Computed values

Crystal & Space group & System & Theory & Remark & Highest zone-center phonon [cm-1] \\
\hline
MoWSe4 & P-6m2 & - & HSE06+D3(BJ) & without LO-TO splitting & 377 \\
FeTaF6 & Fm-3m & +2% uniaxial strain along [001], other dimensions held & GGA-PBEsol & without LO-TO splitting & 569 \\
Tl$_{4}$GeBi$_{2}$S & I-42m, #121 & - & r²SCAN & without LO-TO splitting & 172 \\
SnGeSi & P-3m1 & - & HSE06 & without LO-TO splitting & 433 \\
Ge$_{5}$Si$_{3}$ & Pm, #6 & +2.4% biaxial strain in the (001) plane & r²SCAN & without LO-TO splitting & 398 \\
GaAlAg$_{2}$SSe$_{3}$ & P1, #1 & - & PET-OMAD-S (machine-learned potential) & without LO-TO splitting & 401 \\
Cu$_{4}$AuZr & F-43m, #216 & +1.6% biaxial strain in the (111) plane, other dimensions held & PET-MAD-S 1.6 (machine-learned potential) & without LO-TO splitting & 316 \\
HfPtSSe3 & P3m1 & +4.5% biaxial strain in the (0001) plane & HSE06+D3 & without LO-TO splitting & 282 \\